First-principles data

Ga4Te3Se3 [P1] was studied in r2SCAN+D3(BJ)-ATM (remark: doubtful), where its conduction-band effective mass equals 0.24 m₀. Mo1 Nb1 V2 [No. 216] was studied in SCAN+rVV10, where its mean density of states in a window of roughly ±0.2 eV centred on EF equals 1.302 states/eV per atom and its mean carrier speed at the Fermi energy equals 4.310 10⁵ m/s. Within vdW-DF-C09, Re4CoNiSn6 [Immm] is found to have a mean atomic volume of 19.4 A^3/atom. Al2 Co1 Y1 Zn1 [No. 107] was studied in PBEsol, where its mean atomic volume equals 16.9 A^3/atom.